a-Sb$_{10}$Se$_{90}$ (at.%) by r²SCAN+rVV10 (remark: a learned potential made the glass) → mean coordination 2.14, formation energy 0.0393 eV atom⁻¹
a-Si$_{0.86}$B$_{0.14}$O$_{0.203}$N$_{1.151}$ by DFT (r2SCAN) (remark: a learned potential made the glass) → low-frequency dielectric constant 7.91
a-B$_{0.53}$Al$_{0.31}$Si$_{0.16}$O$_{0.926}$N$_{0.436}$ by DFT (r2SCAN) (remark: a learned potential made the glass) → low-frequency dielectric constant 5.80
amorphous In49Zn32Sn19 oxide by r²SCAN with HSE06's shift (remark: a learned potential made the glass) → real part of the refractive index at 633 nm 2.117
a-Ga$_{8}$Ge$_{30}$S$_{62}$ (at.%) by r²SCAN+D3 (remark: a learned potential made the glass) → formation energy -0.352 eV atom⁻¹
a-Ge$_{16}$Sb$_{18}$P$_{15}$Te$_{51}$ (at.%) by DFT (r2SCAN) (remark: a learned potential made the glass) → low-frequency dielectric constant 38.5
a-(Al$_{2}$O$_{3}$)$_{0.4}$(TiO$_{2}$)$_{0.519}$(Nb$_{2}$O$_{5}$)$_{0.081}$ by r²SCAN with HSE06's shift (remark: a learned potential made the glass) → calculated Tauc optical gap 4.25 eV, real part of the refractive index at 633 nm 2.016
a-Sn$_{11}$Ge$_{24}$Te$_{27}$Se$_{38}$ (at.%) by r²SCAN with HSE06's shift (remark: a learned potential made the glass; this method failed a lab check: Tauc gap, between like materials) → calculated Tauc optical gap 0.677 eV
a-Si$_{0.68}$Al$_{0.32}$O$_{1.205}$N$_{0.423}$ by DFT (r2SCAN) (remark: a learned potential made the glass) → low-frequency dielectric constant 6.65
amorphous Si48Al34Ca18 oxide by DFT (r2SCAN) (remark: a learned potential made the glass) → low-frequency dielectric constant 6.54
a-(Ta$_{2}$O$_{5}$)$_{0.361}$(TiO$_{2}$)$_{0.34}$(SrO)$_{0.299}$ by DFT (r2SCAN) (remark: a learned potential made the glass) → low-frequency dielectric constant 20.1
a-Al$_{0.69}$Si$_{0.31}$O$_{0.97}$N$_{0.457}$ by DFT (r2SCAN) (remark: a learned potential made the glass) → low-frequency dielectric constant 8.92